amorphous phase of Ta₃N₅, reaction Ta-N + H2 → Ta-H + H-N of one molecule with one Ta-N bond, at one 2.2 Å bond selected for low transition-state and product energies, attacked Ta coordinated by 6 N, leaving N by 3 Ta, Ta–N–Ta angles of 94° and 172° to the breaking bond
functional: r2SCAN on r2SCAN+rVV10 geometries
remark: barely checked against measurements; a learned potential made the glass; probably about 0.2 eV too low, to judge by coupled cluster on molecules; the search is unsure in glasses with a metal; the attacked bond doesn't fully break
transition state energy ETS (referenced to the free gas and pristine glass): 0.84 eV
barrier to reaction from the molecule's energetically most favourable state beside the bond: 0.25 eV

β-Si₃N₄(0001) with mixed NH₂ (6.0 per nm²) and NH (6.0 per nm²) termination, reaction Co(CO)3(NO) → Co(CO)2(NO)* + CO (neutral ligand's displacement), 1.50 nm² simulation cell
functional: r2SCAN+rVV10
Bader net atomic charge on the reacting N atom, transition state: -1.52 e
Bader net atomic charge on the reacting Co atom, transition state: 0.83 e
Bader net atomic charge on the reacting C atom, transition state: 1.07 e

I-covered Au(100) at a coverage of 3.0 I atoms/nm², starting from the clean surface, reaction 1/2 I2(g) → I(surface), in-plane supercell area: 1.34 nm2
functional: r2SCAN+rVV10
remark: this method missed its lab check
coverage-averaged reaction energy, 0 → this coverage: -1.55 eV
incremental reaction energy, averaged from 0.7 per nm² up to this coverage: -1.56 eV

N on Si's site with added H near the interface of pseudomorphic Si0.75Ge0.25 on Si(001), in the Si₀.₇₅Ge₀.₂₅, 0.3 Å away from interface 1
functional: HSE06
remark: one site in one model; shallow levels aren't counted; the passivant doesn't stay bonded at the defect
q (E_VBM ≤ EF ≤ E_CBM, Si₀.₇₅Ge₀.₂₅): 0.00 e

Si(OH)₃-NH₂ + HF reaction in water (Si–N bond breaking, silicon nitride cluster model), 6 added explicit waters, c(etchant) = 1 mol/L, along the associative path
functional: r2SCAN-D4/SMD//B3LYP-D4
remark: this method missed its lab check
G(reactant complex) − G(separated reactants) at 25 °C: -21.4 kJ mol⁻¹
G_rel of the 1st TS (forming Si–F bond, 25 °C, zero at separated reactants): 9.8 kJ mol⁻¹
Gibbs free energy of the intermediate (adduct) relative to the separated reactants at 25 °C: -47.2 kJ mol⁻¹
free-energy change from the separated reactants to the second transition state (Si–N bond scission accompanied by hydrogen transfer) at 25 °C: -27.9 kJ mol⁻¹
relative Gibbs energy of the post-reaction complex (25 °C, separated reactants as zero): -59.2 kJ mol⁻¹

amorphous multicomponent oxide with In, Ga and Zn cations in a mole ratio of 1:2:1, O atom (neighbours Ga at 1.84 Å (which has 5 O), Ga at 1.86 Å (5 O), Zn at 2.08 Å (5 O), Zn at 2.09 Å (4 O)), quenched structure 5, no defects, broadening of 1 eV, energy axis shifted so the ZnO peak matches experiment
functional: r2SCAN with a full core hole
remark: not checked against measurements; a learned potential made the glass
absolute height of the 1st of 2 peaks in the oxygen K-edge absorption spectrum: 0.92 Mb
σ_peak (O K-edge, 2nd of 2 peaks): 1.03 Mb

gaseous Pt(CH3O)F5
functional: PBE0-D3(BJ)//ωB97X-D3(BJ)
remark: the singlet is spin-contaminated, so the true gap may be twice this; a species has a lower, rearranged form; strong spin-orbit coupling is left out
E(singlet) − E(triplet): 4.8 kJ mol⁻¹

clean hexagonal La₂O₃(0001) after uptake of 11.6 HF/nm², in-plane supercell area: 1.20 nm2
functional: r2SCAN+rVV10
remark: a rebuilt layer, which a real surface needn't reach
shift of the vacuum level from the unmodified surface, relative to the potential deep in the slab: -0.38 eV